Task: estimate the RPBE on r2SCAN geometries result for tin diffusion by exchange with a vacancy in RhSi (space group Pnma, orthorhombic) (replacing silicon, paired with a silicon vacancy, b the shortest and c the longest axis) (remark: not checked against measurements).
Answer: binding energy of the solute–vacancy pair (positive values mean binding) 0.32 eV

Q: What does r2SCAN give for beryllium diffusion by exchange with a vacancy in VN (space group P-6m2, hexagonal) (on the V sublattice, in a pair with one V vacancy) (remark: not checked against measurements; a structure wasn't relaxed in its final electronic state)?
A: The binding energy of the solute–vacancy pair (positive values mean binding) is 1.34 eV.

Task: estimate the PBEsol on r2SCAN geometries result for Pt migration by the vacancy mechanism in TaN (space group P-6m2) (on N's site, paired with a vacancy of N) (remark: not checked against measurements; the host rearranges differently round the pair and the lone vacancy).
Answer: binding energy of the solute–vacancy pair (positive values mean binding) 1.06 eV

Q: What does optB86b-vdW on r2SCAN geometries give for palladium diffusion by exchange with a vacancy in Mo$_2$C (space group Pbcn, orthorhombic) (substituting for Mo, with an Mo vacancy partner, cell setting a < c < b) (remark: not checked against measurements)?
A: The binding energy of the solute–vacancy pair (positive values mean binding) is 0.43 eV.

Q: What does r2SCAN give for vanadium diffusion by exchange with a vacancy in TiB$_2$ (space group P6/mmm, hexagonal) (substitutional on the Ti site, paired with V_Ti) (remark: not checked against measurements; may not be converged with the cell's size)?
A: The binding energy of the solute–vacancy pair (positive values mean binding) is 0.25 eV.

Task: estimate the optB86b-vdW on r2SCAN geometries result for chromium diffusion by exchange with a vacancy in HfB$_2$ (space group P6/mmm, hexagonal) (substitutional on the Hf site, paired with V_Hf) (remark: not checked against measurements; may not be converged with the cell's size).
Answer: binding energy of the solute–vacancy pair (positive values mean binding) 0.30 eV

Q: What does PBEsol on r2SCAN geometries give for chromium diffusion by exchange with a vacancy in W$_2$C (space group P-31m, trigonal) (substitutional on the W site, paired with V_W) (remark: not checked against measurements)?
A: The binding energy of the solute–vacancy pair (positive values mean binding) is 0.17 eV.

Task: estimate the optB86b-vdW on r2SCAN geometries result for tin diffusion by exchange with a vacancy in ZrB$_2$ (space group P6/mmm, hexagonal) (substitutional on the Zr site, paired with V_Zr) (remark: not checked against measurements; may not be converged with the cell's size).
Answer: binding energy of the solute–vacancy pair (positive values mean binding) 0.51 eV

Q: What does r2SCAN give for cadmium diffusion by exchange with a vacancy in OsAl (space group Pm-3m, cubic) (substitutional on the Os site, paired with V_Os) (remark: not checked against measurements)?
A: The binding energy of the solute–vacancy pair (positive values mean binding) is 0.30 eV.

Q: What does r2SCAN give for magnesium diffusion by exchange with a vacancy in AuAl$_2$ (space group Fm-3m, cubic) (substitutional on the Al site, paired with V_Al) (remark: not checked against measurements)?
A: The binding energy of the solute–vacancy pair (positive values mean binding) is 0.11 eV.